ZnS(001)/Ni₂Si interface by r2SCAN with HSE06 band edges (remark: this method failed a lab check: a barrier's change between two contacts on one III–V crystal; this method failed a lab check: a barrier's change between two nitrides or other such compounds on Si or Ge) => φBn 1.30 eV, φBp 2.06 eV
hexagonal Ru(0001) on hexagonal Si₃N₄(101̄0) by r2SCAN+rVV10 with HSE06 band edges (remark: this method failed a lab check: a barrier's change between two metals on one substrate) => φBn 3.64 eV, φBp 2.15 eV
orthorhombic AuSn₄(010) on cubic SrS(100) by r2SCAN+rVV10 with HSE06 band edges (remark: this method failed a lab check: a barrier's change between two metals on one substrate) => φBn 1.57 eV, φBp 1.84 eV
ZnS(110)/WSi₂ interface by r2SCAN with HSE06 band edges (remark: this method failed a lab check: a barrier's change between two contacts on one III–V crystal; this method failed a lab check: a barrier's change between two nitrides or other such compounds on Si or Ge) => φBn 1.47 eV, φBp 1.88 eV